Compound, Space group, System, Method, Remark, Result
O₆Si₂Ti, "C222, #21", +2% (001) biaxial strain, rigid-ion Morse (force field), -, energy difference ΔE with respect to the unstrained lattice 4.470 meV atom⁻¹; average of the two in-plane principal stresses (tension taken as positive) 2.295 GPa
VCl₃ (vanadium chloride), -, "sheet, biaxial in-plane strain ε = +2.4%", SevenNet-0 (machine-learned potential), -, energy difference ΔE with respect to the unstrained lattice 2.985 meV atom⁻¹; mean in-plane 2D stress (positive = tensile) 0.489 N/m
HfZr₂NbO₈ (hafnium zirconium niobium oxide), "Pmm2, #25", "+3% strain along the [100] axis, no transverse cell relaxation", PBEsol, -, energy difference ΔE with respect to the unstrained lattice 11.12 meV atom⁻¹; axial stress under uniaxial loading (tensile positive) 10.94 GPa
ThAu, Cmcm, -1.5% biaxial strain in the (001) plane, SevenNet-l3i5 (machine-learned potential), -, energy difference ΔE with respect to the unstrained lattice 2.558 meV atom⁻¹; average of the two in-plane principal stresses (tension taken as positive) -1.004 GPa
InI, Cmcm, -1.6% uniaxial strain along [010], PET-OMat-S+D3(BJ) (machine-learned potential), -, energy difference ΔE with respect to the unstrained lattice 0.981 meV atom⁻¹; axial stress under uniaxial loading (tensile positive) -0.556 GPa
BeZn₃S₄ (beryllium zinc sulfide), "P3m1, #156", -1% (11-20) biaxial strain, PET-OMat-S (machine-learned potential), -, energy difference ΔE with respect to the unstrained lattice 1.735 meV atom⁻¹; average of the two in-plane principal stresses (tension taken as positive) -1.487 GPa
Ta-Cu-Al compound TaCuAl₂, "I4/mmm, #139", "[100], [001] shear strain component = +1.12%", EAM (force field), doubtful: it relaxed to a cell whose proportions differ from the given one's by over 8%, energy difference ΔE with respect to the unstrained lattice 0.212 meV atom⁻¹; shearing stress 0.392 GPa
C₂SiTi, "P6₃mc, #186", -0.8% (11-20) biaxial strain, PET-MAD-S 1.6+D3(BJ) (machine-learned potential), -, energy difference ΔE with respect to the unstrained lattice 1.903 meV atom⁻¹; average of the two in-plane principal stresses (tension taken as positive) -3.285 GPa
sphalerite SeZn, -, -1% (111) biaxial strain, PBEsol+D3(BJ), -, energy difference ΔE with respect to the unstrained lattice 1.679 meV atom⁻¹; average of the two in-plane principal stresses (tension taken as positive) -1.242 GPa
B2 CuZr, -, -0.75% (001) biaxial strain, CHGNet 0.3.0 (machine-learned potential), -, energy difference ΔE with respect to the unstrained lattice 0.369 meV atom⁻¹; average of the two in-plane principal stresses (tension taken as positive) -0.419 GPa
GeSe, -, "sheet, biaxial in-plane strain ε = -1%", LDA, -, energy difference ΔE with respect to the unstrained lattice 1.807 meV atom⁻¹; mean in-plane 2D stress (positive = tensile) -0.521 N/m
ordered Sn₀.₂Si₀.₃Ge₀.₅, "I-4m2, #119", -1.5% (100) biaxial strain, MACE-MPA-0 (machine-learned potential), -, energy difference ΔE with respect to the unstrained lattice 4.015 meV atom⁻¹; average of the two in-plane principal stresses (tension taken as positive) -1.787 GPa
Ru-Ni-Al compound RuNiAl₂, "P4/mmm, #123", -1% (110) biaxial strain, PET-MAD-S 1.6 (machine-learned potential), -, energy difference ΔE with respect to the unstrained lattice 3.181 meV atom⁻¹; average of the two in-plane principal stresses (tension taken as positive) -4.140 GPa
Hf₄WC₅ (hafnium tungsten carbide), "R-3m, #166", -1% (0001) biaxial strain, MACE-MPA-0 (machine-learned potential), -, energy difference ΔE with respect to the unstrained lattice 4.652 meV atom⁻¹; average of the two in-plane principal stresses (tension taken as positive) -6.243 GPa
ordered RuGe₀.₇₅Si₀.₂₅, "R3, #146", -1% (0001) biaxial strain, PET-OMat-S+D3(BJ) (machine-learned potential), -, energy difference ΔE with respect to the unstrained lattice 3.431 meV atom⁻¹; average of the two in-plane principal stresses (tension taken as positive) -3.989 GPa
P-AuBr, -, [100] axis strained uniaxially by -2%, LDA, -, energy difference ΔE with respect to the unstrained lattice -0.471 meV atom⁻¹; axial stress under uniaxial loading (tensile positive) 0.276 GPa
YScInN₃ (yttrium scandium indium nitride), "C2/m, #12", "[010], [001] shear strain component = +0.75%", SevenNet-0 (machine-learned potential), -, energy difference ΔE with respect to the unstrained lattice 0.204 meV atom⁻¹; shearing stress 0.661 GPa
CGeSn₂, "P6₃mc, #186", "biaxially strained by +2% in the (0001) plane, cell otherwise fixed", MACE-MPA-0 (machine-learned potential), -, energy difference ΔE with respect to the unstrained lattice 7.386 meV atom⁻¹; average of the two in-plane principal stresses (tension taken as positive) 2.519 GPa
Ba₂LaTaO₆ (barium lanthanum tantalum oxide), "R-3, #148", +1% (0001) biaxial strain, PBEsol, -, energy difference ΔE with respect to the unstrained lattice 2.168 meV atom⁻¹; average of the two in-plane principal stresses (tension taken as positive) 2.276 GPa
Au₂In₂O₃S₃, "C2, #5", -1% (100) biaxial strain, SevenNet-0 (machine-learned potential), -, energy difference ΔE with respect to the unstrained lattice 0.410 meV atom⁻¹; average of the two in-plane principal stresses (tension taken as positive) -0.363 GPa
Si3GeSn2, Imm2, -2% biaxial strain in the (001) plane, MACE-MPA-0 (machine-learned potential), -, energy difference ΔE with respect to the unstrained lattice 4.581 meV atom⁻¹; average of the two in-plane principal stresses (tension taken as positive) -1.479 GPa
Nb-Al compound Nb₃Al₅, "Pmmm, #47", +1.5% (001) biaxial strain, PBEsol, doubtful, energy difference ΔE with respect to the unstrained lattice 4.475 meV atom⁻¹
TiTaO4, Pmn21, +1% biaxial strain in the (100) plane, PET-OMat-S (machine-learned potential), -, energy difference ΔE with respect to the unstrained lattice 2.525 meV atom⁻¹; average of the two in-plane principal stresses (tension taken as positive) 3.426 GPa
GeMgN₂, "P2₁/c, #14", -1% (010) biaxial strain, PBEsol, -, energy difference ΔE with respect to the unstrained lattice 1.654 meV atom⁻¹; average of the two in-plane principal stresses (tension taken as positive) -1.824 GPa
V4InC3, P63/mmc, +4.5% biaxial strain in the (0001) plane, PET-OMAD-S (machine-learned potential), -, energy difference ΔE with respect to the unstrained lattice 45.57 meV atom⁻¹; average of the two in-plane principal stresses (tension taken as positive) 14.48 GPa
ordered Mg₀.₅Zn₀.₅O, "R-3m, #166", [11-20] axis strained uniaxially by +3%, r²SCAN, -, energy difference ΔE with respect to the unstrained lattice 6.496 meV atom⁻¹; axial stress under uniaxial loading (tensile positive) 7.098 GPa
2H-S₂Sn, -, "[11-20], [1-100] shear strain component = +4.5%", LDA, -, energy difference ΔE with respect to the unstrained lattice 7.031 meV atom⁻¹; shearing stress 2.337 GPa
cubic perovskite O₃SrTi, -, -1% (001) biaxial strain, LDA, -, energy difference ΔE with respect to the unstrained lattice 3.426 meV atom⁻¹; average of the two in-plane principal stresses (tension taken as positive) -4.524 GPa
MgZnSn₄O₁₀ (magnesium zinc tin oxide), "Amm2, #38", -2% (001) biaxial strain, PET-OMat-S (machine-learned potential), -, energy difference ΔE with respect to the unstrained lattice 8.067 meV atom⁻¹; average of the two in-plane principal stresses (tension taken as positive) -5.033 GPa
GeSb, "Fm-3m, #225", +1% (001) biaxial strain, PET-OMAD-S (machine-learned potential), -, energy difference ΔE with respect to the unstrained lattice 2.431 meV atom⁻¹; average of the two in-plane principal stresses (tension taken as positive) 1.641 GPa
Ba₃ZrTi₂O₉ (barium zirconium titanium oxide), "P-3m1, #164", "[0001], [1-100] shear strain component = +1.5%", rigid-ion Morse (force field), -, energy difference ΔE with respect to the unstrained lattice 0.761 meV atom⁻¹; shearing stress 1.211 GPa
wurtzite GaN, "P6₃mc, #186", "biaxially strained by +1.5% in the (0001) plane, cell otherwise fixed", vdW-DF2, -, energy difference ΔE with respect to the unstrained lattice 5.792 meV atom⁻¹; average of the two in-plane principal stresses (tension taken as positive) 4.789 GPa